First-principles data

rhombohedral ordered Sn0.5Ge0.25Si0.25 in R3m, no. 160, uniaxial strain ε = -2% along [0001] by PET-OMAD-S (machine-learned potential) -> volume 27.4 Å³/atom
HfZr2TiO8 in I-42m, +3% uniaxial strain along [100] by DFT-r2SCAN -> mean electron effective mass 2.88 m_e